DFT results

crystal	method	energy relative to the Cc structure [meV/atom]
anatase-type SnO2	GGA-PBEsol	-359.1